Simulation summary

[GGA-PBEsol] Rb2VCl3F (Immm, orthorhombic) (remark: not the ground state): net magnetization = 0.43 μ_B/atom